DFT results

Formula & Case & Functional & Remark & Result \\
\hline
NiCp(NO) adsorbed on Ni-terminated δ-Ni2Si(100) (axes b < a < c) precovered with 15.3 Si per nm² & 1.05 nm² cell & optB88-vdW//rev-vdW-DF2 & the same calculation in rev-vdW-DF2 missed its lab check on clean surfaces & chemisorption or physisorption energy (negative if bound) -2.74 eV \\
CF$_2$/α-Al$_2$O$_3$(1$\bar{1}$02), hydroxylated (terminal OH: 4.1 nm⁻², bridging OH: 4.1 nm⁻²) & coverage 0.82 per nm², intact & r2SCAN+rVV10 & not checked against measurements; at best metastable, as a reacted form is lower in r2SCAN+rVV10 & E$_{slab}$+ads − E$_{slab}$ − E$_{ads}$,free -1.76 eV \\
Zn(C2H5)2 adsorbed on Ru(0001) precovered with 5.9 Cl per nm² & 1.02 nm² cell & optB88-vdW//rev-vdW-DF2 & the same calculation in rev-vdW-DF2 missed its lab check on clean surfaces; an adsorbed state may be short-lived; only a state on top of the layer, and a chemisorbed one may have been missed & chemisorption or physisorption energy (negative if bound) -0.66 eV \\
CH3 adsorbed on Si-terminated NbSi2(10-12) precovered with 7.8 CH3 per nm² & 1.53 nm² cell & RPBE//rev-vdW-DF2 & the same calculation in rev-vdW-DF2 missed its lab check on clean surfaces; the surface itself rearranges; the layer rearranges into a higher form than its reference, and a lower one may exist; may include a further rebuilding of the surface & chemisorption or physisorption energy (negative if bound) -1.09 eV; coverage-induced change in adsorption energy from the clean surface (positive if weaker) 0.94 eV \\